DFT results

Q: What does r2SCAN ΔSCF give for O(i)–Zr(Ga) in β-gallium oxide (C2/m, monoclinic) (charge -1, on the Ga site with 6 O at 1.94 to 2.07 Å, atom: Zr with 7 O at 2.04 to 2.33 Å, part of the defect) (remark: such values missed their lab check, which had only other elements)?
A: The Zr 3d core-level shift with respect to Zr_Ga in the +1 charge state is -1.64 eV, the initial-state contribution to the Zr 3d core-level shift relative to substitutional Zr on the Ga site in charge state +1 is -1.55 eV and the final-state component of the Zr 3d CLS (vs. Zr_Ga with q = +1) is -0.09 eV.

Q: What does HSE06 ΔSCF on r2SCAN geometries give for Va(N)–Zr(Al) in aluminum nitride (AlN) (charge -2, atom: Zr with 4 N at 2.16 to 2.89 Å and 3 Al at 2.70 to 2.78 Å, part of the defect) (remark: such values missed their lab check, which had only other elements)?
A: The Zr 3d core-level shift with respect to Zr_Al in the +1 charge state is -4.32 eV.

Q: What does HSE06 ΔSCF on r2SCAN geometries give for Sr(Zr)–Cl(O) in baddeleyite (zirconia) (charge -1, on the O site with 3 Zr at 2.05 to 2.16 Å, atom: Zr with 6 O at 2.04 to 2.22 Å and 1 Cl at 2.48 Å, 2.5 Å from the defect) (remark: such values missed their lab check, which had only other elements)?
A: The Zr 3d BE shift vs. pristine crystal is -0.24 eV.

Q: What does PBEsol ΔSCF on HSE06 geometries give for a Zr atom (bonded to 6 O at 1.98 to 2.79 Å; 2.3 Å from the defect's centre; 1.7 Å into the amorphous ZrO2 from the interface) at an O vacancy (charge +2; 1.8 Å into the amorphous ZrO2 from the interface) in a stack of amorphous ZrO2 on amorphous Al2O3 (remark: atoms' shifts narrowly missed their lab check; one small model of the interface; includes a wider rearrangement of the stack)?
A: The Zr 3d BE shift vs. the same atom without the defect is 0.49 eV, the Zr 3d initial-state shift referenced to the same atom without the defect is 0.44 eV and the screening part of the defect-induced Zr 3d core-level shift (same atom, with vs. without the defect) is 0.05 eV.

Task: estimate the PBEsol ΔSCF on r2SCAN geometries result for a Zr atom (bonded to 5 O at 2.17 to 2.34 Å; bonded to the added O; 2.5 Å into the orthorhombic Hf0.5Zr0.5O2 from the electrode's outer plane that the polarization points towards) at interstitial O (1.4 Å outside the electrode's outer plane that the polarization points towards) in a stack of orthorhombic Hf0.5Zr0.5O2 capacitor with TiN(111) electrodes (remark: atoms' shifts narrowly missed their lab check; one small model of the interface; the stack's own moments are left out; without the defect, a final state screened by an electron from the metal, up to 1 eV under the poorly screened one; a final state screened by an electron from the metal, up to 1 eV under the poorly screened one).
Answer: Zr 3d BE shift vs. the same atom without the defect 0.30 eV, Zr 3d initial-state shift referenced to the same atom without the defect 0.27 eV and screening part of the defect-induced Zr 3d core-level shift (same atom, with vs. without the defect) 0.03 eV

Q: What does PBEsol ΔSCF on HSE06 geometries give for a Zr atom (bonded to 6 O at 2.03 to 2.63 Å; 4.4 Å from the defect's centre; 6.0 Å into the amorphous Hf0.5Zr0.5O2 from the interface) at interstitial H (charge +1; 4.6 Å into the amorphous Hf0.5Zr0.5O2 from the interface) in a stack of amorphous Hf0.5Zr0.5O2 on amorphous SiO2 (remark: atoms' shifts narrowly missed their lab check; one small model of the interface)?
A: The Zr 3d BE shift vs. the same atom without the defect is 0.17 eV, the Zr 3d initial-state shift referenced to the same atom without the defect is 0.20 eV and the screening part of the defect-induced Zr 3d core-level shift (same atom, with vs. without the defect) is -0.03 eV.

Q: What does r2SCAN ΔSCF give for Ta on Hf's site next to a vacancy of O in HfZrO4 (Pc) (polar orthorhombic phase, Hf and Zr in alternate (001) planes, charge +3, on the O site with 2 Hf at 2.13 to 2.25 Å and 2 Zr at 2.13 to 2.26 Å, atom: Zr with 6 O at 2.02 to 2.24 Å, 2.3 Å from the defect) (remark: such values missed their lab check, which had only other elements)?
A: The Zr 3d BE shift vs. pristine crystal is 0.44 eV, the initial-state contribution to the Zr 3d core-level shift relative to the perfect crystal is 0.44 eV and the final-state contribution to the Zr 3d core-level shift relative to the perfect crystal is 0.00 eV.

Q: What does PBEsol ΔSCF on r2SCAN geometries give for O(i)–Zr(Y) in C-type yttrium oxide (charge -1, on the Y site with 6 O at 2.25 to 2.33 Å, atom: Zr with 7 O at 2.06 to 2.48 Å, part of the defect) (remark: such values missed their lab check, which had only other elements)?
A: The Zr 3d core-level shift with respect to Zr_Y in the +1 charge state is -0.58 eV.